When RhAsS [No. 29] is calculated with r²SCAN+rVV10, the calculated widest band gap in the vicinity of the Fermi level is 1.359 eV and the calculated energy gap between occupied and unoccupied states is 1.359 eV. Experiment gives RhAsS (phase not stated) a band gap of 1.2 eV.

We ran r²SCAN on Ca2C3 [No. 58] and found that its harmonic average of the effective mass of holes over crystal directions is 1.380 mₑ, its Voigt–Reuss–Hill shear modulus is 12.48 GPa, its Young's modulus E in the Hill approximation is 35.23 GPa, its VRH Poisson's ratio is 0.411, its longitudinal sound velocity v_l (polycrystalline) is 6.043 km/s and its polycrystalline transverse sound velocity is 2.347 km/s.

We ran LDA on a Li atom occupying a Zn lattice site in HfCu4Zn4 [No. 139] (1 in 12) and found that its density of states within about 0.4 eV of the Fermi energy is 0.331 states/eV per atom.

When a Si atom occupying a C lattice site in Zr8C3N4O [No. 166] (1 in 6) is calculated with HSE06, the density of states within about 0.4 eV of the Fermi energy is 0.236 states/eV per atom.

We ran PBEsol on NaCl-type CuO and found that its K_0 is 206 GPa.

We ran MS1 on Cs2AgRhF6 [No. 225] and found that its m_e* is 0.81 mₑ.

We ran r²SCAN on a (10-10)-oriented film of Ta2Nb (about 12 Å thick ({211} on the underlying cubic axes), with Cr for the outermost Ta) (remark: doubtful) and found that its work function is 4.03 eV.

When a (110) slab of Au5Zn2 [No. 15] (9.1 Å film) is calculated with r²SCAN, the surface energy σ is 0.89 J/m^2.

We ran PBEsol on a Mn atom occupying an Ir lattice site in Ir2ZnAl [No. 123] (1 in 16) and found that its density of states within about 0.4 eV of the Fermi energy is 0.263 states/eV per atom, its spin polarization near the Fermi level is -7.81 %, its net μ_spin per cell is 3.54 Bohr magnetons and its maximum site-projected spin moment is 3.229 Bohr magnetons.

When WTiO4 [Pmc21] is calculated with MS-PBEl, the density of states within about 0.4 eV of the Fermi energy is 0.437 states/eV per atom.

When a neutral S vacancy (site 2 of 2) in Sn4S6SeTe [R3m] (24-atom cell, from the pure elements) is calculated with HSE06 (remark: doubtful: it includes the strain energy of another functional's geometry), the energy of formation is 1.42 eV.

When K2SrZn2SeS3 [Cm] is calculated with SevenNet-0+D3(BJ) (machine-learned potential), the formation energy is -1.32 eV atom⁻¹.

We ran PBEsol on ScRh2Si [No. 139] and found that its formation energy is -1.00 eV atom⁻¹.

We ran evGW@r²SCAN on Hf3N4 [No. 62] and found that its calculated E_g is 1.75 eV. Experimentally, Hf3N4 (cubic (c-Hf3N4), I-43d) has a band gap of 1.8 eV.

When NaTl2BiI6 [No. 146] is calculated with PBEsol, the elastic tensor component C13 is 11.53 GPa, the elastic tensor component C33 is 13.26 GPa, the elastic tensor component C44 is 4.38 GPa and the VRH Poisson's ratio is 0.398.

We ran PBEsol on a Ni atom occupying a Cu lattice site in CuInTe2 [No. 122] (1 in 10) (remark: doubtful) and found that its net μ_spin per cell is 0.272 Bohr magnetons and its maximum site-projected spin moment is 0.141 Bohr magnetons.